Ti3PtSi4 (Pm), +3% biaxial strain in the (001) plane, other dimensions held by DFT-PBE -> density of states within about 0.2 eV of the Fermi energy 0.660 states/eV per atom, strain energy Es 26.74 meV atom⁻¹, mean in-plane stress σ∥ (positive = tensile) 8.822 GPa
Al2 C3 Zr5 (R-3m, No. 166), biaxially strained by -0.5% in the (0001) plane by DFT (LDA) -> density of states within about 0.2 eV of the Fermi energy 0.287 states/eV per atom
In3 Pt3 Sn2 (Pm, No. 6), fixed Pt₃Cd₃Sn₂ cell by DFT-PBEsol -> density of states within about 0.2 eV of the Fermi energy 0.339 states/eV per atom
Hf1 Si2 (P6/mmm, No. 191) by DFT (LDA) -> density of states within about 0.2 eV of the Fermi energy 0.513 states/eV per atom, mean magnitude of the group velocity on the Fermi surface 7.793 10⁵ m/s
Eu3 O4 Sr1 (Pm-3m, No. 221) by LDA+U (remark: doubtful) -> density of states within about 0.2 eV of the Fermi energy 0.049 states/eV per atom, near-EF spin polarization 99.67 %
Hf1 Se1 Te1 (P-6m2, No. 187) by r²SCAN+rVV10 -> density of states within about 0.2 eV of the Fermi energy 0.236 states/eV per atom
W2MnB2 (P4/mbm) by DFT (LDA) -> density of states within about 0.2 eV of the Fermi energy 0.633 states/eV per atom, near-EF spin polarization 25.71 %, largest local magnetic moment (spin contribution) 1.489 μ_B
Co1 Ir2 (P-3m1, No. 164), biaxially strained by +3% in the (0001) plane by DFT-r2SCAN -> density of states within about 0.2 eV of the Fermi energy 1.028 states/eV per atom, mean magnitude of the group velocity on the Fermi surface 4.565 10⁵ m/s, near-EF spin polarization -22.04 %, largest local magnetic moment (spin contribution) 1.868 μ_B
ZrRu2N3 (I4/mmm) by DFT (LDA) -> density of states within about 0.2 eV of the Fermi energy 0.763 states/eV per atom, near-EF spin polarization 7.84 %, largest local magnetic moment (spin contribution) 0.385 μ_B
Nb1 O6 Pb2 Zr1 (P4/mmm, No. 123), under 4 GPa by DFT-PBEsol -> density of states within about 0.2 eV of the Fermi energy 0.424 states/eV per atom
B2 RuZr by DFT-r2SCAN -> density of states within about 0.2 eV of the Fermi energy 0.260 states/eV per atom, mean magnitude of the group velocity on the Fermi surface 6.652 10⁵ m/s
Mo1 Re1 Se4, 2D sheet by DFT (LDA) -> density of states within about 0.2 eV of the Fermi energy 0.480 states/eV per atom
FeB-type HfSi (Pnma), -3% biaxial strain in the (001) plane, other dimensions held by DFT-PBE -> density of states within about 0.2 eV of the Fermi energy 0.236 states/eV per atom, strain energy Es 38.19 meV atom⁻¹, mean in-plane stress σ∥ (positive = tensile) -12.73 GPa
Ir2 P3 Ru1 Sc3 (Amm2, No. 38), biaxially strained by -2% in the (010) plane by DFT (LDA) -> density of states within about 0.2 eV of the Fermi energy 0.519 states/eV per atom, strain energy Es 14.75 meV atom⁻¹, mean in-plane stress σ∥ (positive = tensile) -8.337 GPa
Br2 Cu1 F1 Ta1 (Pmmm, No. 47) by DFT-PBEsol (remark: doubtful: a missing or small moment may come from starting with too little spin, or none) -> density of states within about 0.2 eV of the Fermi energy 0.545 states/eV per atom
C1 Si3 Sn2 (P3m1, No. 156), under 4 GPa by DFT-PBEsol -> density of states within about 0.2 eV of the Fermi energy 0.356 states/eV per atom